At the PET-OMAD-S (machine-learned potential) level, a neutral Pd vacancy in HfPd4In3 in I4/mmm (32-atom cell, from the pure elements) shows a defect formation enthalpy ΔHf of 1.38 eV. At the HSE06+D3(BJ) level, a neutral Sn-on-Pd antisite defect in PdSnS4 in C2/m (36-atom host supercell, chemical potentials taken from the elemental phases) (remark: doubtful: it includes the strain energy of another functional's geometry) shows a defect formation enthalpy ΔHf of -1.08 eV. According to DFT-PBEsol, a neutral Nb-on-Mo antisite (site 1 of 3) in NbMo11Al4 in I-42m (32-atom cell, from the pure elements) has a defect formation enthalpy ΔHf of -0.07 eV. At the DFT-HSE06 level, a neutral Si self-interstitial in Ge2Si5C5 in P3m1 (48-atom host supercell, chemical potentials taken from the elemental phases) (remark: doubtful: it includes the strain energy of another functional's geometry) shows a defect formation enthalpy ΔHf of 2.01 eV.